DFT results

formula & space group & method & remark & net magnetic moment μ [Bohr magnetons per atom] \\
\hline
Ta5C3N & Cm & r2SCAN & - & 0.0 \\
MnGe2O6 & P42/mnm & r²SCAN+U & - & 0.3 \\
wulfenite (PbMoO4) & I41/a & r²SCAN+rVV10 & - & 0.0 \\
ZnAlPS & Pna21 & r2SCAN & - & 0.0 \\
Cs2ZnGeSe4 & C2 & r2SCAN & - & 0.0 \\
Pb2TiGeO6 & Fm-3m & r2SCAN & - & 0.0 \\
Co2TcO4(OH)3 & P-3 & r²SCAN+U+rVV10 & the magnetic order is undecided & 0.2 \\
ScZrN2 & P4/nmm & r2SCAN & - & 0.0 \\